W8Al3Ga (Immm) by PBEsol -> transverse speed of sound in a polycrystal 2.547 km/s, elastic Debye temperature 341.6 K
LuInF4 (C2/c) by PBEsol -> transverse speed of sound in a polycrystal 1.678 km/s, elastic Debye temperature 209.5 K
Bi3 Ga3 Se5 Te1 (Cm) by PBEsol -> transverse speed of sound in a polycrystal 2.037 km/s, elastic Debye temperature 226.9 K
Fe6ZnSi (P4/mmm) by r2SCAN (remark: doubtful: it relaxed to a cell whose proportions differ from the given one's by over 8%) -> transverse speed of sound in a polycrystal 2.834 km/s, elastic Debye temperature 417.3 K
Co3 Pt1 Si8 (Pm$\bar{3}$m) by PET-OMat-S (machine-learned potential) -> transverse speed of sound in a polycrystal 3.030 km/s, elastic Debye temperature 424.3 K
Ca1 H2 Mg1 N2 (Pnnm) by SOGGA -> transverse speed of sound in a polycrystal 4.627 km/s, elastic Debye temperature 728.0 K
Sr2AgCd (Amm2) by HSE06 -> transverse speed of sound in a polycrystal 1.424 km/s, elastic Debye temperature 145.5 K
Y4S3O4 (Amm2) by PBEsol -> transverse speed of sound in a polycrystal 3.190 km/s, elastic Debye temperature 417.1 K
Ba2 Cu1 Pt1 (Amm2) by r2SCAN -> transverse speed of sound in a polycrystal 1.422 km/s, elastic Debye temperature 150.8 K
Ge3 Pb1 Ti8 (Imm2) by MACE-MPA-0 (machine-learned potential) -> transverse speed of sound in a polycrystal 3.072 km/s, elastic Debye temperature 401.1 K
ordered CoPt$_{4}$Zn$_{0.5}$Cd$_{0.5}$ (I4/mmm) by MACE-MPA-0 (machine-learned potential) -> transverse speed of sound in a polycrystal 2.108 km/s, elastic Debye temperature 285.6 K
Ni1 Ta1 W1 (Ima2) by MACE-MPA-0 (machine-learned potential) -> transverse speed of sound in a polycrystal 2.177 km/s, elastic Debye temperature 297.2 K
KRbTiF4Cl2 (Cm) by PBE0 -> transverse speed of sound in a polycrystal 1.649 km/s, elastic Debye temperature 197.0 K
Ru1 Zr1 (R$\bar{3}$m) by PBEsol -> transverse speed of sound in a polycrystal 3.016 km/s, elastic Debye temperature 391.5 K
Pd3 Pt6 Sc2 Y1 (C2/m) by PET-OMat-S (machine-learned potential) -> transverse speed of sound in a polycrystal 2.235 km/s, elastic Debye temperature 292.3 K
Ag2 Ba2 O3 S1 (Fmmm) by PBEsol -> transverse speed of sound in a polycrystal 2.324 km/s, elastic Debye temperature 291.4 K